Computed values

the gas-phase ligand exchange Ni(CH2CHCH2)Cp + SiH3N(CH3)2 → Ni(N(CH3)2)Cp + SiH3CH2CHCH2 was studied in ωB97X-D3(BJ), where its entropy of activation along the spin-triplet route from free reactants at 298 K (1 bar standard state) equals -187.0 J/(mol K) and its change in zero-point energy on going from the free reactants to the triplet transition state equals 3.9 kJ/mol.
Within ωB97X-D3(BJ), the gas-phase oxidative addition Ir(EtCp) + NH3 → IrH(EtCp)(NH2) is found to have an entropy of activation along the spin-triplet route from free reactants at 298 K (1 bar standard state) of -156.3 J/(mol K) and a change in zero-point energy on going from the free reactants to the triplet transition state of -3.6 kJ/mol.
the gas-phase protolysis SiHCl3 + HN(CH3)2 → SiHCl2N(CH3)2 + HCl was studied in ωB97X-D3(BJ), where its activation entropy at 298 K and 1 bar relative to the separated reactants on the singlet surface equals -170.4 J/(mol K) and its ΔZPE‡ (singlet, relative to separated reactants) equals -0.1 kJ/mol.
the gas-phase reaction Hf(CH3O)(MeCp)2(CH3) + C6H5OH → Hf(OC6H5)(CH3O)(MeCp)(CH3) + MeCpH (second reactant: a molecular model of a phenolic hydroxyl; surface modeled: an oxidised carbon mask, or a resist; MeCpH: 1-methylcyclopentadiene) was studied in ωB97X-D3(BJ), where its activation entropy at 298 K and 1 bar relative to the separated reactants on the singlet surface equals -187.9 J/(mol K) and its ΔZPE‡ (singlet, relative to separated reactants) equals -13.4 kJ/mol.
the gas-phase oxidative-addition pathway from Pt(PF3)3 + Si2H6 to Pt(SiH3)2(PF3)3 was studied in ωB97X-D3(BJ), where its activation entropy at 298 K and 1 bar relative to the separated reactants on the singlet surface equals -162.3 J/(mol K) and its ΔZPE‡ (singlet, relative to separated reactants) equals 5.0 kJ/mol.
the gas-phase oxidative addition RhCl(PF3) + CH4 → RhH(CH3)Cl(PF3) was studied in ωB97X-D3(BJ), where its activation entropy at 298 K and 1 bar relative to the separated reactants on the singlet surface equals -140.0 J/(mol K) and its ΔZPE‡ (singlet, relative to separated reactants) equals -0.9 kJ/mol.
the gas-phase formation of MoH(O)F3 and SiF(CH3)3 from MoOF4 and SiH(CH3)3 via ligand exchange was studied in ωB97X-D3(BJ), where its activation entropy at 298 K and 1 bar relative to the separated reactants on the singlet surface equals -172.2 J/(mol K) and its ΔZPE‡ (singlet, relative to separated reactants) equals 4.6 kJ/mol.
Within ωB97X-D3(BJ), the addition MoOCl3(g) + H2(g) → MoH(OH)Cl3(g) is found to have an entropy of activation at 298 K and 1 bar (doublet pathway, from separated reactants) of -128.5 J/(mol K) and a zero-point energy correction to the activation enthalpy from separated reactants (doublet pathway) of 11.2 kJ/mol.
Within ωB97X-D3(BJ), the gas-phase reaction Si(CH3)3(N(CH3)2) + Si(OOH)(OSiH3)3 → Si(CH3)3(OOSi(OSiH3)3) + HN(CH3)2 (second reactant: a molecular model of a hydroperoxide; surface modeled: silica) is found to have an activation entropy at 298 K and 1 bar relative to the separated reactants on the singlet surface of -242.9 J/(mol K) and a ΔZPE‡ (singlet, relative to separated reactants) of 14.1 kJ/mol.
the protonolysis reaction SiH2I2(g) + HCl(g) → SiHClI2(g) + H2(g) was studied in ωB97X-D3(BJ), where its activation entropy at 298 K and 1 bar relative to the separated reactants on the singlet surface equals -131.8 J/(mol K) and its ΔZPE‡ (singlet, relative to separated reactants) equals 1.2 kJ/mol.
Within ωB97X-D3(BJ), the gas-phase reaction HfCpCl3 + cyclo[OSiH2OSiH2OSiH2] → Hf(OSiH2OSiH2OSiH2(cyclo[CHCHCHCHCH]))Cl3 (second reactant: a molecular model of a siloxane ring of three Si; surface modeled: silica) is found to have an activation entropy at 298 K and 1 bar relative to the separated reactants on the singlet surface of -205.4 J/(mol K) and a ΔZPE‡ (singlet, relative to separated reactants) of 1.4 kJ/mol.
the gas-phase oxidative-addition pathway from CuI + H2 to CuH2I was studied in ωB97X-D3(BJ), where its entropy of activation along the spin-triplet route from free reactants at 298 K (1 bar standard state) equals -81.1 J/(mol K) and its change in zero-point energy on going from the free reactants to the triplet transition state equals -7.2 kJ/mol.
Within ωB97X-D3(BJ), the gas-phase protolysis WOCl4 + HCOOH → WO(HCOO)Cl3 + HCl is found to have an activation entropy at 298 K and 1 bar relative to the separated reactants on the singlet surface of -152.3 J/(mol K) and a ΔZPE‡ (singlet, relative to separated reactants) of -7.5 kJ/mol.
Within ωB97X-D3(BJ), the gas-phase reaction Si(CH3)3(OCH3) + Si(NH2)4 → Si(CH3)3(NHSi(NH2)3) + CH3OH (second reactant: a molecular model of an amino group; surface modeled: silicon nitride) is found to have an activation entropy at 298 K and 1 bar relative to the separated reactants on the singlet surface of -187.1 J/(mol K) and a ΔZPE‡ (singlet, relative to separated reactants) of 1.2 kJ/mol.
the gas-phase reaction Ru(C2H5)Cp(CO)2 + Si(NH2)4 → Ru(NHSi(NH2)3)Cp(CO)2 + C2H6 (second reactant: a molecular model of an amino group; surface modeled: silicon nitride) was studied in ωB97X-D3(BJ) (remark: another of the model's groups binds in the highest saddle, which may lie too low), where its activation entropy at 298 K and 1 bar relative to the separated reactants on the singlet surface equals -192.5 J/(mol K) and its ΔZPE‡ (singlet, relative to separated reactants) equals -6.5 kJ/mol.
the protonolysis reaction TaCl5(g) + HCOOH(g) → Ta(HCOO)Cl4(g) + HCl(g) was studied in ωB97X-D3(BJ), where its activation entropy at 298 K and 1 bar relative to the separated reactants on the singlet surface equals -141.4 J/(mol K) and its ΔZPE‡ (singlet, relative to separated reactants) equals -7.9 kJ/mol.
Within ωB97X-D3(BJ), the gas-phase reaction CoCp(CO) + Si(NH2)4 → CoH(NHSi(NH2)3)Cp(CO) (second reactant: a molecular model of an amino group; surface modeled: silicon nitride) is found to have an activation entropy at 298 K and 1 bar relative to the separated reactants on the singlet surface of -186.5 J/(mol K) and a ΔZPE‡ (singlet, relative to separated reactants) of -3.5 kJ/mol.
the protonolysis reaction MoBr4(g) + HI(g) → MoBr3I(g) + HBr(g) was studied in ωB97X-D3(BJ), where its entropy of activation along the spin-triplet route from free reactants at 298 K (1 bar standard state) equals -139.7 J/(mol K) and its change in zero-point energy on going from the free reactants to the triplet transition state equals 3.5 kJ/mol.
Within ωB97X-D3(BJ), the gas-phase protolysis In(CH3)3 + N2H4 → In(NH2NH)(CH3)2 + CH4 is found to have an activation entropy at 298 K and 1 bar relative to the separated reactants on the singlet surface of -159.2 J/(mol K) and a ΔZPE‡ (singlet, relative to separated reactants) of -7.5 kJ/mol.
Within ωB97X-D3(BJ), the gas-phase abstraction Ru(dmbd)(CO)3 + CH3 → Ru(CH3C(CH2)C(CH2)CH2)(CO)3 + CH4 (dmbd: 2,3-dimethylbutadiene) is found to have an entropy of activation at 298 K and 1 bar (doublet pathway, from separated reactants) of -140.1 J/(mol K) and a zero-point energy correction to the activation enthalpy from separated reactants (doublet pathway) of -2.5 kJ/mol.
Within ωB97X-D3(BJ), the gas-phase formation of SiHCl2N(CH3)2 and SiH4 from SiH2Cl2 and SiH3N(CH3)2 via ligand exchange is found to have an activation entropy at 298 K and 1 bar relative to the separated reactants on the singlet surface of -195.9 J/(mol K) and a ΔZPE‡ (singlet, relative to separated reactants) of 7.7 kJ/mol.
Within ωB97X-D3(BJ), the gas-phase reaction HfCl4 + B(OH)(OSiH3)2 → Hf(OB(OSiH3)2)Cl3 + HCl (second reactant: a molecular model of boron's hydroxyl; surface modeled: silica) (remark: another of the model's groups binds in the highest saddle, which may lie too low) is found to have an activation entropy at 298 K and 1 bar relative to the separated reactants on the singlet surface of -178.3 J/(mol K) and a ΔZPE‡ (singlet, relative to separated reactants) of -11.0 kJ/mol.
Within ωB97X-D3(BJ), the gas-phase reaction MoCl5 + cyclo[OSiH2OSiH2] → Mo(OSiH2OSiH2Cl)Cl4 (second reactant: a molecular model of a siloxane ring of two Si; surface modeled: silica) is found to have an entropy of activation at 298 K and 1 bar (doublet pathway, from separated reactants) of -177.1 J/(mol K) and a zero-point energy correction to the activation enthalpy from separated reactants (doublet pathway) of 3.5 kJ/mol.
the protonolysis channel of the gas-phase TiCl4 + (CH3)3CNH2 reaction leading to Ti((CH3)3CNH)Cl3 + HCl was studied in ωB97X-D3(BJ), where its activation entropy at 298 K and 1 bar relative to the separated reactants on the singlet surface equals -163.6 J/(mol K) and its ΔZPE‡ (singlet, relative to separated reactants) equals -12.1 kJ/mol.
Within ωB97X-D3(BJ), the gas-phase oxidative-addition pathway from Co(CO)2(NO) + CH3CH2I to Co(C2H5)I(CO)2(NO) (remark: spin-contaminated) is found to have an activation entropy at 298 K and 1 bar relative to the separated reactants on the singlet surface of -172.8 J/(mol K) and a ΔZPE‡ (singlet, relative to separated reactants) of -1.7 kJ/mol.
Within ωB97X-D3(BJ), the protonolysis channel of the gas-phase NbF5 + CH3CH(CH3)OH reaction leading to Nb(CH3CH(CH3)O)F4 + HF is found to have an activation entropy at 298 K and 1 bar relative to the separated reactants on the singlet surface of -174.7 J/(mol K) and a ΔZPE‡ (singlet, relative to separated reactants) of -3.7 kJ/mol.
Within ωB97X-D3(BJ), the gas-phase reaction Ru(dmpd)2 + Si(NH2)4 → Ru(NHSi(NH2)3)(dmpd) + Hdmpd (second reactant: a molecular model of an amino group; surface modeled: silicon nitride; Hdmpd: 2,4-dimethyl-1,3-pentadiene, dmpd: 2,4-dimethylpentadienyl) is found to have an activation entropy at 298 K and 1 bar relative to the separated reactants on the singlet surface of -181.9 J/(mol K) and a ΔZPE‡ (singlet, relative to separated reactants) of -7.1 kJ/mol.
the gas-phase protolysis CoCp2 + HCl → CoCpCl + CpH was studied in ωB97X-D3(BJ), where its entropy of activation at 298 K and 1 bar (doublet pathway, from separated reactants) equals -143.3 J/(mol K) and its zero-point energy correction to the activation enthalpy from separated reactants (doublet pathway) equals 16.4 kJ/mol.
the gas-phase oxidative addition IrCp(CO) + HCl → IrHCpCl(CO) was studied in ωB97X-D3(BJ), where its entropy of activation along the spin-triplet route from free reactants at 298 K (1 bar standard state) equals -140.5 J/(mol K) and its change in zero-point energy on going from the free reactants to the triplet transition state equals 1.6 kJ/mol.
the gas-phase formation of WClF5 and SiCl3F from WF6 and SiCl4 via ligand exchange was studied in ωB97X-D3(BJ), where its activation entropy at 298 K and 1 bar relative to the separated reactants on the singlet surface equals -162.3 J/(mol K) and its ΔZPE‡ (singlet, relative to separated reactants) equals 4.0 kJ/mol.
Within ωB97X-D3(BJ), the gas-phase reaction MoOF4 + SiH(NH2)3 → MoH(O)F3 + SiF(NH2)3 (second reactant: a molecular model of a hydride on nitride; surface modeled: silicon nitride) (remark: another of the model's groups binds in the highest saddle, which may lie too low) is found to have an activation entropy at 298 K and 1 bar relative to the separated reactants on the singlet surface of -203.1 J/(mol K) and a ΔZPE‡ (singlet, relative to separated reactants) of 14.3 kJ/mol.
the gas-phase reaction Al(CH3CH(CH3)O)(CH3)2 + B(OH)(OSiH3)2 → Al(OB(OSiH3)2)(CH3CH(CH3)O)(CH3) + CH4 (second reactant: a molecular model of boron's hydroxyl; surface modeled: silica) was studied in ωB97X-D3(BJ), where its activation entropy at 298 K and 1 bar relative to the separated reactants on the singlet surface equals -223.5 J/(mol K) and its ΔZPE‡ (singlet, relative to separated reactants) equals -3.6 kJ/mol.